Simulation summary

[TASK] GaN2Y (P-3m1): hole mass (harmonic mean over directions) = 0.545 m_e, median energy of the optical transitions = 6.538 eV
[rSCAN] zinc blende GeSi: hole mass (harmonic mean over directions) = 0.155 m_e
[r²SCAN] wurtzite SeZn, uniaxially strained by -1.5% along [11-20]: hole mass (harmonic mean over directions) = 0.347 m_e, energy relative to the unstrained cell = 1.324 meV/atom, uniaxial stress, positive in tension = -1.249 GPa [measured: unstrained SeZn (F-43m): hole mass 0.6 m_e (density-of-states)]
[LDA] C11H24Cl6Tl2Te2 (P-1): hole mass (harmonic mean over directions) = 3.768 m_e
[HLE17] AuK3Na2O2Te (P-4m2), biaxially strained by +2% in the (001) plane: hole mass (harmonic mean over directions) = 1.617 m_e
[HSE] Cs3MnO4 (I-42m), at the lattice parameters of Cs3ReO4 (remark: doubtful): hole mass (harmonic mean over directions) = 5.995 m_e
[r²SCAN] BaBiCsHg (F-43m), at the lattice parameters of RbBaHgBi: hole mass (harmonic mean over directions) = 0.269 m_e
[rMS-RPBEl] Cd6Mg2S5Se3 (P3m1): hole mass (harmonic mean over directions) = 0.448 m_e
[TASK] Ba2BiLi2Sb (P-6m2): hole mass (harmonic mean over directions) = 0.296 m_e
[GGA-PBEsol] BaBi2O4 (Cmcm): hole mass (harmonic mean over directions) = 1.257 m_e
[r²SCAN] La2MgO6Si (R-3), biaxially strained by -1.2% in the (0001) plane: hole mass (harmonic mean over directions) = 1.756 m_e, energy relative to the unstrained cell = 4.168 meV/atom, mean in-plane stress, positive in tension = -4.818 GPa
[GGA-PBEsol] IIn2LiSe3 (Cm): hole mass (harmonic mean over directions) = 1.048 m_e
[GGA-PBEsol] CaGe2S3 (P-3m1): hole mass (harmonic mean over directions) = 0.204 m_e, shear modulus (Hill average) = 45.47 GPa, Young's modulus (Hill average) = 111.6 GPa, elastic constant C11 = 123.3 GPa, elastic constant C12 = 30.80 GPa
[N12] C7H5NO5 (P-1), biaxially strained by -1.5% in the (001) plane: hole mass (harmonic mean over directions) = 2.861 m_e
[MS1] AgBr7Cs2 (I4/mmm), at the lattice parameters of Rb2AgBr7 (remark: doubtful): hole mass (harmonic mean over directions) = 0.661 m_e
[mBJ] orthorhombic N2SiZn (Pna2_1), shear strain of +3% between the [001] and [100] directions: hole mass (harmonic mean over directions) = 1.404 m_e